orthorhombic MgCdSe2 (Amm2, No. 38) was studied in DFT-HSE06, where its d_max from Cd to its first coordination shell equals 2.781 Å.
Within DFT-r2SCAN, orthorhombic MgCd3Se3Te (Pmm2, No. 25) ((001) plane strained biaxially by -0.5%) is found to have a d_max from Cd to its first coordination shell of 2.994 Å and an out-of-plane strain normal to (001) of 0.402 %.
monoclinic CdMnS2 (Cm, No. 8) ((100) plane strained biaxially by +0.5%) was studied in DFT-PBEsol, where its d_max from Cd to its first coordination shell equals 2.529 Å and its out-of-plane strain normal to (100) equals -0.500 %.
Within DFT-r2SCAN, monoclinic CdHgZn6Te8 (Cm, No. 8) (-1.5% [010] uniaxial strain) is found to have a d_max from Cd to its first coordination shell of 2.816 Å and an average strain perpendicular to the loading direction of 0.422 %.
monoclinic Ag2CdSiS2Se2 (C2, No. 5) ((001) plane strained biaxially by +0.8%) was studied in DFT-HSE06, where its d_max from Cd to its first coordination shell equals 2.676 Å.
Cd5S3Te2 (Imm2) (+0.75% biaxial strain in the (010) plane) was studied in DFT-HSE06, where its d_max from Cd to its first coordination shell equals 2.830 Å and its out-of-plane strain normal to (010) equals -0.670 %.
monoclinic Ag2Cd2InGa (Pm, No. 6) ((001) plane strained biaxially by +1.2%) was studied in DFT-r2SCAN, where its d_max from Cd to its first coordination shell equals 3.517 Å and its out-of-plane strain normal to (001) equals -0.968 %.